First-principles data

According to HSE, the (110) face of V5Mo4Rh (space group P4/mmm) (6.4 Å thin film) has a workfunction of 4.8 eV.
At the BEEF-vdW level, the (100) surface of Ir3Zn7 (space group C2/m) (13.3 Å film) shows a workfunction of 5.0 eV.
According to optPBE-vdW, the (100) face of TiIr2Ga (space group I4/mmm) (6.1 Å thin film) has a workfunction of 4.7 eV.
At the GGA-PBEsol level, the (100) face of CuIn (space group I4/m) (14.1 Å thin film) shows a workfunction of 4.2 eV.
At the r²SCAN level, the (111) face of PdZn3 (space group Pm-3m) (8.8 Å thin film) shows a workfunction of 4.7 eV.
At the r²SCAN level, the (110) surface of Hf5Te4 (space group I4/m) (7.5 Å film) shows a workfunction of 3.5 eV.
At the HSE level, a (100)-oriented film of Y2Au2Pb (roughly 8 Å in thickness, outermost Au sites occupied by Cu) (remark: doubtful: this k-mesh is coarse for a metal) shows a workfunction of 3.4 eV.
At the r²SCAN level, the (001) face of Ta2WO6 (space group P42/mnm) (12.7 Å thin film) shows a workfunction of 3.7 eV.
According to HISS, the (010) face of TaPd2 (space group Immm) (5.8 Å thin film) has a workfunction of 4.3 eV.
At the DFT-LDA level, the (100) face of Ni2SnSb (space group Pmmn) (11.9 Å thin film) shows a workfunction of 4.8 eV.
At the WC level, the (10-10) surface of Sc6Zr2Ag (space group P-62m) (7.3 Å film) shows a workfunction of 2.9 eV.
At the GGA-PBEsol level, the (100) face of Hf2RuGe2 (space group P4/mbm) (9.6 Å thin film) shows a workfunction of 4.1 eV.
According to r²SCAN, the (10-10) face of FePt2 (space group P-62m) (12.7 Å thin film) has a workfunction of 5.1 eV.
According to HISS+SOC, a (100)-oriented film of BaNi2Si (roughly 10 Å in thickness, outermost Ba sites occupied by La) has a workfunction of 3.5 eV.
According to HSE, a (010)-oriented film of Au2Zn2Al (approximately 14 Å thick, indexed in the ordered unit cell, with Cu on the outermost Au sites) (remark: doubtful: the cells may differ in a second way, such as a distortion that only some of them made, so their differences needn't come from the stated change) has a workfunction of 4.4 eV.
According to v2-sregTM, the (010) surface of ZrTiMo2C4 (space group C2/m) (4.6 Å film) has a workfunction of 4.0 eV.